Computed values

According to r²SCAN+U, Pb2VOF6 in C2/c, monoclinic has a modulus of the V atomic spin moment with SO coupling of 0.73 μB and a total ms (with SOC) of 1.00 μB per formula unit. According to r²SCAN+U, BiCrIrO6 in P4_2nm, tetragonal has a modulus of the Cr atomic spin moment with SO coupling of 2.36 μB, a modulus of the Ir atomic spin moment with SO coupling of 0.40 μB and a total ms (with SOC) of 2.00 μB per formula unit.